formula  case  method  remark  result
amorphous form of InGaZnO4  O atom (bonded to 1 In and 2 Ga; to 1 In and 3 Ga without the defect; 2.16 Å from the defect) at an O vacancy holding two H (charge +2; as one H on metal and a hydroxyl; the missing O was bonded to 2 Ga and 1 Zn; nearest metals Ga at 2.0 Å, Zn at 2.1 Å, Ga at 2.5 Å, Ga at 3.1 Å and In at 3.4 Å)  r2SCAN  such values missed their lab check; a learned potential made the glass  ¹⁷O quadrupolar coupling constant C_Q -3.26 MHz; EFG asymmetry parameter η 0.70
the reaction Ti(CH3)F3* → TiF3* + CH3* on Al-terminated Al3Ti(110)  -  optB88-vdW//rev-vdW-DF2  this method puts whole depositions too far uphill  reaction energy E_rxn, non-interacting separate adsorbates 0.60 eV
•Ge≡O3 defect near the GeO2/Ge(001) interface  a-GeO2 side of interface 2, d = 3.6 Å  HISS  one site in one model; not converged with the cell's size; the same calculation in HSE06 missed its lab check  energy of the +1/0 charge transition level above the valence-band maximum of germanium 0.13 eV
the aqueous cleavage of the Si-N bond of Si(NH2)3-NHSiH3 (a cluster model of silicon nitride) by water  3 further explicit waters, in pure water, associative path  r²SCAN-D4/SMD//B3LYP-D4  this method missed its lab check  ΔGRC relative to isolated reactants (T = 25 °C) 6.3 kJ/mol; Gibbs energy of activation Δ‡G for TS1 measured from the isolated reactants (formation of the Si-O bond, 25 °C) 64.7 kJ/mol; G_rel of the 1st intermediate (adduct, T = 25 °C, referenced to separated reactants) -14.1 kJ/mol; Gibbs free energy of the second transition state (H transfer) relative to the separated reactants at 25 °C 21.7 kJ/mol; ΔG of the second intermediate vs. separated reactants (adduct, 25 °C) 17.5 kJ/mol; Gibbs free energy of the third intermediate (adduct) relative to the separated reactants at 25 °C 4.3 kJ/mol